DFT results

Sr2OF2 (Cmmm); r²SCAN; formation energy per atom: -3.48 eV/atom
ZrPtS2Se2 (P3m1); rev-vdW-DF2; volume: 22.4 Å3/atom